First-principles data

Formula & Space group & Functional & Remark & Result & experiment \\
\hline
Cs₃Au₂I & #123 & DFT (r2SCAN) & - & directionally averaged hole effective mass (harmonic mean) 0.410 m_e & - \\
Cs3RbTeHI & I4mm & DFT (r2SCAN) & doubtful & directionally averaged hole effective mass (harmonic mean) 1.681 m_e & - \\
LiAgGa₂S₄ & #121 & r²SCAN+D3(BJ) & doubtful & directionally averaged hole effective mass (harmonic mean) 0.967 m_e & - \\
In2ZrF6 & C2/m & SCAN+rVV10 & - & directionally averaged hole effective mass (harmonic mean) 0.960 m_e & - \\
Ca₂SrSn₂O₇ & #139 & AM05 & - & directionally averaged hole effective mass (harmonic mean) 1.176 m_e & - \\
Na₃TaSe₄ & #121 & DFT (r2SCAN) & doubtful & directionally averaged hole effective mass (harmonic mean) 3.615 m_e & - \\
MgLaAuP₂ & #156 & mBJ & - & directionally averaged hole effective mass (harmonic mean) 0.419 m_e & - \\
Li₂BaGeSe₂S₂ & #42 & AM05 & - & directionally averaged hole effective mass (harmonic mean) 0.842 m_e & - \\
Mg2Zn3O5 & Imm2 & r²SCAN+D3(BJ)-ATM & - & directionally averaged hole effective mass (harmonic mean) 1.239 m_e & - \\
NaScIn₂Cl₆ & #146 & EV93 & doubtful & directionally averaged hole effective mass (harmonic mean) 1.704 m_e & - \\
LiBaScAs₂ & #119 & DFT (PBEsol) & - & directionally averaged hole effective mass (harmonic mean) 0.524 m_e; Hill-averaged shear modulus GH 25.37 GPa; Hill-averaged Young's modulus 64.03 GPa; C11 93.59 GPa; C12 20.20 GPa & - \\
CsPbIrH6 & P3m1 & rSCAN & - & directionally averaged hole effective mass (harmonic mean) 2.445 m_e & - \\
LiSr₂NSe & #123 & TPSS & doubtful: the gap is so narrow that the bands may be inverted & directionally averaged hole effective mass (harmonic mean) 0.800 m_e & - \\
Sr₂BiCl & #166 & AM05 & - & directionally averaged hole effective mass (harmonic mean) 0.316 m_e; Hill-averaged shear modulus GH 13.22 GPa; Hill-averaged Young's modulus 33.74 GPa; C11 51.22 GPa; C12 22.76 GPa & - \\
LiNbRhTl & #216 & mBJ & - & directionally averaged hole effective mass (harmonic mean) 0.302 m_e & - \\
PbCd₂SeS₂ & #8 & rev-vdW-DF2 & - & directionally averaged hole effective mass (harmonic mean) 1.196 m_e & - \\
wolframite-type MgMoO₄ & - & optB86b-vdW & - & directionally averaged hole effective mass (harmonic mean) 2.929 m_e & - \\
Ca₄PBr₅ & #12 & DFT (PBEsol) & doubtful & directionally averaged hole effective mass (harmonic mean) 0.788 m_e & - \\
ScCd₃AlO₆ & #160 & DFT (PBEsol) & - & directionally averaged hole effective mass (harmonic mean) 3.388 m_e; Hill-averaged shear modulus GH 28.19 GPa; Hill-averaged Young's modulus 79.14 GPa; C11 172.9 GPa; C12 103.8 GPa & - \\
K2ZrTeO6 & Fm-3m & DFT (r2SCAN) & doubtful & directionally averaged hole effective mass (harmonic mean) 1.462 m_e & - \\
ScAlO₃ & #221 & DFT (PBEsol) & - & directionally averaged hole effective mass (harmonic mean) 0.633 m_e; Hill-averaged shear modulus GH 138.3 GPa; Hill-averaged Young's modulus 341.3 GPa; C11 416.8 GPa; C12 112.8 GPa & ScAlO3 (perovskite, Pnma): shear modulus 140 GPa (isotropic aggregate value) \\
CsRbLi₂S₂ & #99 & DFT (r2SCAN) & - & directionally averaged hole effective mass (harmonic mean) 1.184 m_e & - \\
Mg₂Zn₃CdS₂Se₄ & #1 & r²SCAN+SOC & - & directionally averaged hole effective mass (harmonic mean) 0.455 m_e & - \\
RbIrS₂ & #164 & DFT (PBEsol) & - & directionally averaged hole effective mass (harmonic mean) 0.891 m_e; Hill-averaged shear modulus GH 41.31 GPa; Hill-averaged Young's modulus 105.2 GPa; C11 160.0 GPa; C12 56.70 GPa & - \\
Mg₅S₄Se & #139 & DFT (PBEsol) & - & directionally averaged hole effective mass (harmonic mean) 0.462 m_e; Hill-averaged shear modulus GH 52.12 GPa; Hill-averaged Young's modulus 126.8 GPa; C11 144.0 GPa; C12 40.78 GPa & - \\
BaTiF₆ & #67 & DFT-LDA & doubtful & directionally averaged hole effective mass (harmonic mean) 3.251 m_e & - \\
HgWO₄ & #88 & DFT (r2SCAN) & - & directionally averaged hole effective mass (harmonic mean) 2.207 m_e & - \\
half-Heusler HfPtPb & - & DFT (PBEsol) & - & directionally averaged hole effective mass (harmonic mean) 0.260 m_e; Hill-averaged shear modulus GH 58.51 GPa; Hill-averaged Young's modulus 154.2 GPa; C11 208.2 GPa; C12 107.8 GPa; C44 64.81 GPa & - \\
Ga₃AlSb₂As₂ & #6 & DFT (r2SCAN) & - & directionally averaged hole effective mass (harmonic mean) 0.135 m_e; ω_max(Γ) of the simulation cell 336.1 1/cm; excess enthalpy over a mechanical mixture of Pm Ga₃AlAs₄ and Pm Ga₃AlSb₄ 23.61 meV/atom & - \\
LaAlPAs & #160 & rev-vdW-DF2 & doubtful & directionally averaged hole effective mass (harmonic mean) 0.290 m_e & - \\
AuInS₂ & #166 & hybrid DFT (HSE06) & doubtful & directionally averaged hole effective mass (harmonic mean) 0.590 m_e & - \\
Ag2GaBO4 & I-4 & DFT (PBEsol) & doubtful & directionally averaged hole effective mass (harmonic mean) 2.936 m_e & - \\